Calculated properties

| formula | space group | theory | result |
|---|---|---|---|
| BaRh(SO4)2 | P-1, #2 | DFT-r2SCAN | occupation n_5p per Ba atom 6.0; VBM-referenced center of mass of the occupied Ba 5p partial DOS -12.38 eV; occupation n_4d per Rh atom 7.6; VBM-referenced center of mass of the occupied Rh 4d partial DOS -1.17 eV; occupation n_3p per S atom 1.2; VBM-referenced center of mass of the occupied S 3p partial DOS -8.05 eV |
| Rb3BiCd2O6 | C2/m, #12 | DFT-r2SCAN | effective electron mass at 7° to the a direction 0.36 m0; effective electron mass in the b direction 0.38 m0; electron effective mass in a direction tilted 7 degrees from the perpendicular to the ab plane 0.46 m0 |
| YBi2NiO6 | R3 | r²SCAN+U | average net Bader charge per Y atom 2.20 e; average net Bader charge per Bi atom 2.00 e; average net Bader charge per Ni atom 1.36 e; average net Bader charge per O atom -1.26 e |
| Ta3VB8 | P6/mmm, #191 | DFT-r2SCAN | bulk modulus under hydrostatic loading 281 GPa |